Computed values

r2SCAN+rVV10 run on layered hexagonal (held flat) ZnO with Ca on 8.33% of the cation sites, clamped to the wurtzite phase's (0001) plane at +2% biaxial strain, one quasi-random Zn44Ca4O48 cell finished: effective coordination number around Zn = 3.5, average bond length of Zn = 1.938 Å, effective coordination number around Ca = 4.6, average bond length of Ca = 2.189 Å, effective coordination number around O = 3.5, average bond length of O = 1.949 Å
r2SCAN+rVV10 run on Zn-substituted polar orthorhombic ZrO2 with Zn on 3.12% of cation sites and 1.56% of the O sites vacant to compensate it, 0% biaxial strain relative to the polar phase's (001) plane, lowest-energy orientation for this phase, one Zr31ZnO63 SQS cell finished: effective coordination number around Zn = 5.0, average bond length of Zn = 2.084 Å, effective coordination number around Zr = 6.7, average bond length of Zr = 2.142 Å, effective coordination number around O = 3.4, average bond length of O = 2.140 Å
r2SCAN+rVV10 run on tetragonal (P42/nmc) Hf0.5Zr0.5O2 with Zn on 3.12% of the cation sites and compensating vacancies on 1.56% of the O sites, clamped to the polar phase's (111) plane at +2% biaxial strain, in its own lowest orientation, one quasi-random Zr16Hf15ZnO63 cell (remark: the tetragonal cell is distorted, and is tetragonal only on average) finished: effective coordination number around Zn = 3.6, average bond length of Zn = 1.967 Å, effective coordination number around Hf = 6.5, average bond length of Hf = 2.127 Å, effective coordination number around Zr = 6.4, average bond length of Zr = 2.144 Å
r2SCAN+rVV10 run on sodium and indium co-doped zinc blende ZnO, 8.33 at.% Na and 8.33 at.% In on the cation sublattice, relaxed lattice parameters and positions (zero stress), one Zn40Na4In4O48 SQS, no configurational averaging finished: effective coordination number around Zn = 3.9, average bond length of Zn = 1.967 Å, effective coordination number around In = 4.0, average bond length of In = 2.061 Å, effective coordination number around Na = 4.0, average bond length of Na = 2.204 Å